Simulation summary

r2SCAN shifted to the HSE06 gap gives RbAu(SO4)2 (space group C2/m) a principal refractive index at 589 nm (axis inclined 20° to c) of 1.63, an index of refraction along b at a wavelength of 589 nm of 2.01 and a refractive index for 589 nm light polarised at an angle of 48° to the a-axis of 2.03.

r2SCAN+rVV10 shifted to the HSE06 gap predicts that C16H12F3NO2 (space group P-1) has a refractive index for 589 nm light polarised at an angle of 57° to the a-axis of 1.77, a refractive index for 589 nm light polarised at an angle of 40° to the a-axis of 1.81 and a principal refractive index at 589 nm (axis inclined 31° to c) of 1.95.

r2SCAN+rVV10 shifted to the HSE06 gap gives LaCeSiCl2 (space group P3m1) a n_⊥c (λ = 589 nm) of 2.48 and a n (E ∥ c, λ = 589 nm) of 3.35.

r2SCAN+rVV10 shifted to the HSE06 gap predicts that C21H15BiO6 (space group R3) has a n_⊥c (λ = 589 nm) of 1.99 and a n (E ∥ c, λ = 589 nm) of 1.78.

r2SCAN+U shifted to the HSE06 gap gives tavorite LiFePO5H a refractive index for 589 nm light polarised at an angle of 45° to the a-axis of 1.79, a principal refractive index at 589 nm (axis inclined 28° to c) of 1.81 and a refractive index at 589 nm in another direction 45° from the a axis of 1.86.

r2SCAN shifted to the HSE06 gap gives CuZn3O9P2 (space group C2/m) a principal refractive index at 589 nm (axis inclined 45° to c) of 1.73, an index of refraction along b at a wavelength of 589 nm of 1.80 and a refractive index for 589 nm light polarised at an angle of 16° to the a-axis of 1.80.

r2SCAN+rVV10 shifted to the HSE06 gap predicts that C10H21Cl2N3OPt (space group P-1) has a real part of the refractive index at 589 nm with the electric field 27° off the b axis of 1.68, a principal refractive index at 589 nm (axis inclined 31° to c) of 1.73 and a refractive index for 589 nm light polarised at an angle of 47° to the a-axis of 1.77.

r2SCAN+U shifted to the HSE06 gap predicts that SrNi2As2O8 (space group R-3) has a n_⊥c (λ = 589 nm) of 1.88 and a n (E ∥ c, λ = 589 nm) of 1.86.